Relaxed structures from a DFT study of Cl on As's site in GaAlAs2 (P-4m2)

They can include metastable forms and reference structures, such as a clean host or a free molecule. Learned potentials proposed many of the starting structures, and made any amorphous part.

A periodic cell (Al12As23ClGa12, charge -1, atomic moments summing to 0.4 μB), relaxed in r2SCAN:
48
Lattice="-4.0142 -8.0284 -5.6691 4.0142 -8.0284 5.6691 -8.0284 4.0142 5.6691" pbc="T T T"
Cl -4.536 -6.766 -3.937
Al -1.969 -10.054 -2.72
Al -6.264 -6.133 -2.677
As -2.062 -7.829 -1.623
As -5.993 -4.028 -1.459
As -2.048 -3.962 -1.493
As -6.119 -8.111 -1.299
As -1.764 -12.063 -1.246
Ga -3.972 -7.998 -0.063
Ga -3.907 -12.052 -0.034
Ga -0.047 -4.071 -0.013
Ga -7.997 -4.009 -0.001
Ga -3.989 -4.007 -0.018
As 0.001 -9.968 1.349
As -3.976 -10.016 1.362
As -8.041 -6.007 1.436
As -3.992 -6.005 1.398
As 0.021 -6.049 1.415
As -8.032 -1.977 1.372
As -4.024 -2.01 1.422
As 0.019 -2.13 1.518
Al -10.268 -1.681 2.419
Al -5.977 -9.967 2.785
Al -1.973 -10.038 2.779
Al 1.961 -9.928 2.818
Al -6.001 -5.975 2.803
Al -1.982 -6.019 2.815
Al -6.042 -1.975 2.828
Al 2.016 -5.944 2.895
Al -2.029 -2.029 2.865
As -5.947 -11.948 4.216
As -5.93 -7.974 4.172
As -1.948 -8.037 4.204
As -6.022 -3.98 4.221
As 1.96 -7.97 4.258
As -1.971 -4.038 4.258
As -6.047 0.017 4.255
Ga -8.004 3.152 5.104
Ga -3.941 -8.013 5.595
Ga -8.102 -3.96 5.562
Ga -0.002 -8.026 5.698
Ga -4.006 -4.022 5.661
Ga -4.092 -0.035 5.758
Ga -7.464 -8.197 6.122
As -4.041 -6.018 7.071
As -0.089 -6.021 7.102
As -4.029 -2.044 7.132
Al -2.084 -5.973 8.545
